Calculated properties

Q: What does HSE give for Fe2CoNiGe8 (Immm) (-1.6% biaxial strain in the (010) plane)?
A: The density of electronic states g(E) within roughly 0.4 eV on either side of the Fermi level is 0.181 states/eV per atom, the spin polarization around the Fermi energy is 26.41 % and the highest spin magnetic moment among all atomic sites is 1.364 μB.

Task: estimate the r²SCAN result for orthorhombic Co5IrNi (Cmmm) (+3% biaxial strain in the (100) plane).
Answer: density of electronic states g(E) within roughly 0.4 eV on either side of the Fermi level 0.933 states/eV per atom, spin polarization around the Fermi energy -52.91 % and highest spin magnetic moment among all atomic sites 2.030 μB

Q: What does r²SCAN give for orthorhombic Ba2CoN2Zn (Pmmm)?
A: The density of electronic states g(E) within roughly 0.4 eV on either side of the Fermi level is 0.236 states/eV per atom and the highest spin magnetic moment among all atomic sites is 1.386 μB.

Task: estimate the PBEsol+SOC result for tetragonal CrCu3 (I4/mmm).
Answer: density of electronic states g(E) within roughly 0.4 eV on either side of the Fermi level 0.379 states/eV per atom, highest spin magnetic moment among all atomic sites 3.233 μB and maximum absolute local orbital moment 0.013 μB

Q: What does GGA-PBEsol give for tetragonal Mn2Pd3 (I4/mmm) (spins 120° spiral)?
A: The density of electronic states g(E) within roughly 0.4 eV on either side of the Fermi level is 0.524 states/eV per atom, the highest spin magnetic moment among all atomic sites is 3.801 μB and the energy relative to the ferromagnetically initialized state is -67.80 meV per Mn atom.
In the lab, Mn0.80Pd1.20 (alloy, CuAuI type, P4/mmm) shows an ordered moment of 4.2 μB (for Mn, 298 K, neutron diffraction).

Task: estimate the GGA-PBEsol result for monoclinic Ir2Pb5 (C2/c).
Answer: density of electronic states g(E) within roughly 0.4 eV on either side of the Fermi level 0.532 states/eV per atom, Hill-averaged shear modulus GH 23.55 GPa, Young's modulus E in the Hill approximation 64.73 GPa, Poisson's ratio (Hill) 0.374, longitudinal sound speed in the polycrystalline material 2.893 km/s and transverse elastic wave velocity in the polycrystal 1.296 km/s

Task: estimate the TPSS result for tetragonal ordered MnPt5As0.5P0.5 (I4/mmm) (spins ferromagnetic).
Answer: density of electronic states g(E) within roughly 0.4 eV on either side of the Fermi level 0.464 states/eV per atom, spin polarization around the Fermi energy 32.13 % and highest spin magnetic moment among all atomic sites 3.922 μB

Q: What does r²SCAN give for Y2HfZrZn12 (P-6m2)?
A: The density of electronic states g(E) within roughly 0.4 eV on either side of the Fermi level is 0.405 states/eV per atom.

Task: estimate the OFR2 result for monoclinic SSe7TiV3 (Pm) (on the lattice of TiMo3SSe7).
Answer: density of electronic states g(E) within roughly 0.4 eV on either side of the Fermi level 0.346 states/eV per atom, spin polarization around the Fermi energy 42.53 % and highest spin magnetic moment among all atomic sites 1.013 μB

Q: What does optPBE-vdW give for FeNi4PdSb (P4/mmm)?
A: The density of electronic states g(E) within roughly 0.4 eV on either side of the Fermi level is 0.670 states/eV per atom and the highest spin magnetic moment among all atomic sites is 3.043 μB.

Q: What does r²SCAN give for monoclinic Co2Ti5 (C2/c) (+2% uniaxial strain along [010], other dimensions held) (remark: doubtful: the average over energy may be far from the value at the Fermi level itself, and can even change the other way)?
A: The density of electronic states g(E) within roughly 0.4 eV on either side of the Fermi level is 0.893 states/eV per atom.

Q: What does LDA give for TaW2ReS8 (Cm) (+1% uniaxial strain along [001])?
A: The density of electronic states g(E) within roughly 0.4 eV on either side of the Fermi level is 0.361 states/eV per atom.

Q: What does HSE give for tetragonal CaCoNiSi2 (P4_2/mmc)?
A: The density of electronic states g(E) within roughly 0.4 eV on either side of the Fermi level is 0.445 states/eV per atom.

Task: estimate the r2SCAN+D3(BJ)-ATM+SOC result for tetragonal ordered Mg0.5Cd0.5Zn2Rh4Sn (I4/mmm) (on the lattice of MgCdRh8Zn4Ge2).
Answer: density of electronic states g(E) within roughly 0.4 eV on either side of the Fermi level 0.304 states/eV per atom

Q: What does LDA (VWN) give for monoclinic Fe2Ni5Pd4Pt (Pm)?
A: The density of electronic states g(E) within roughly 0.4 eV on either side of the Fermi level is 1.098 states/eV per atom, the spin polarization around the Fermi energy is -43.72 % and the highest spin magnetic moment among all atomic sites is 2.972 μB.

Task: estimate the GGA-PBEsol result for Co4Pd5PtNi2 (P1) (P1 order with 25% unlike pairs).
Answer: density of electronic states g(E) within roughly 0.4 eV on either side of the Fermi level 1.175 states/eV per atom, spin polarization around the Fermi energy -61.52 %, highest spin magnetic moment among all atomic sites 1.973 μB and energy relative to the P1 ordering with 40% unlike pairs -9.073 meV/atom

Q: What does r²SCAN give for L12 Tl3Y?
A: The density of electronic states g(E) within roughly 0.4 eV on either side of the Fermi level is 0.501 states/eV per atom and the max. Γ phonon freq. (computed cell) is 133.5 cm⁻¹.

Task: estimate the LDA result for monoclinic KO6PbZr2 (C2/c).
Answer: density of electronic states g(E) within roughly 0.4 eV on either side of the Fermi level 0.226 states/eV per atom

Task: estimate the HSE result for SnSTe (Pm) (Pm order with 43% unlike pairs) (remark: doubtful: a label or description may not fit the structure that was computed).
Answer: density of electronic states g(E) within roughly 0.4 eV on either side of the Fermi level 0.159 states/eV per atom

Task: estimate the r²SCAN result for KV2Br6 (P-31m) (spins alternating (0001) planes).
Answer: density of electronic states g(E) within roughly 0.4 eV on either side of the Fermi level 0.605 states/eV per atom, highest spin magnetic moment among all atomic sites 2.345 μB and total energy referenced to the ferromagnetically initialised calculation 0.97 meV per V atom

Q: What does GGA-PBEsol give for rhombohedral CGe5Si8 (R3m) (-3% biaxial strain in the (0001) plane)?
A: The density of electronic states g(E) within roughly 0.4 eV on either side of the Fermi level is 0.112 states/eV per atom, the strain energy Es is 22.13 meV/atom and the direction-averaged in-plane stress σip (positive for tension) is -6.103 GPa.

Q: What does r2SCAN+SOC give for orthorhombic Mo9TiZr2 (Immm)?
A: The density of electronic states g(E) within roughly 0.4 eV on either side of the Fermi level is 0.655 states/eV per atom.

Q: What does GGA-PBEsol give for trigonal MoN6W5 (P3m1) (+2% biaxial strain in the (0001) plane, other dimensions held)?
A: The density of electronic states g(E) within roughly 0.4 eV on either side of the Fermi level is 0.703 states/eV per atom, the strain energy Es is 17.05 meV/atom and the direction-averaged in-plane stress σip (positive for tension) is 11.25 GPa.

Q: What does r²SCAN give for rhombohedral Cd7S5SeTe (R3m) (at 6 GPa)?
A: The density of electronic states g(E) within roughly 0.4 eV on either side of the Fermi level is 0.086 states/eV per atom.

Task: estimate the BEEF-vdW result for monoclinic ordered Ta0.8Nb0.2Se2 (Cm).
Answer: density of electronic states g(E) within roughly 0.4 eV on either side of the Fermi level 0.635 states/eV per atom

Task: estimate the HSE result for tetragonal HfMgPtZn (P4/nmm).
Answer: density of electronic states g(E) within roughly 0.4 eV on either side of the Fermi level 0.328 states/eV per atom

Q: What does BLYP give for orthorhombic ordered W0.75Mo0.25N (Fmm2)?
A: The density of electronic states g(E) within roughly 0.4 eV on either side of the Fermi level is 0.527 states/eV per atom.

Q: What does rev-vdW-DF2 give for 4Hb-S2Ta (P6_3/mmc)?
A: The density of electronic states g(E) within roughly 0.4 eV on either side of the Fermi level is 0.525 states/eV per atom.

Q: What does r²SCAN give for tetragonal CuDyPb (P4/nmm)?
A: The density of electronic states g(E) within roughly 0.4 eV on either side of the Fermi level is 1.317 states/eV per atom, the spin polarization around the Fermi energy is -61.30 %, the highest spin magnetic moment among all atomic sites is 4.814 μB and the ΔE vs. F-43m order is 323.0 meV/atom.

Q: What does PBEsol+SOC give for trigonal Mo2NbSe8W (P3m1)?
A: The density of electronic states g(E) within roughly 0.4 eV on either side of the Fermi level is 0.256 states/eV per atom.

Q: What does GGA-PBEsol give for monoclinic C3MoTaTi (C2/m)?
A: The density of electronic states g(E) within roughly 0.4 eV on either side of the Fermi level is 0.385 states/eV per atom and the ΔE vs. Imm2 order is 3.276 meV/atom.

Task: estimate the SCAN+rVV10 result for triclinic MnPd4 (P-1) (+1% uniaxial strain along [010]).
Answer: density of electronic states g(E) within roughly 0.4 eV on either side of the Fermi level 0.989 states/eV per atom and highest spin magnetic moment among all atomic sites 4.183 μB